First-principles data

crystal & symmetry & case & method & remark & surface energy γ [J/m2] \\
\hline
PtSi & Pnma & (100) surface, outer planes as cut: Si/Pt2/Si/Si at depths of 0.0/1.0/2.0/2.8 Å, axes: 5.7 × 3.6 × 6.0 Å & RPBE//rev-vdW-DF2 & not checked against measurements & 1.22 \\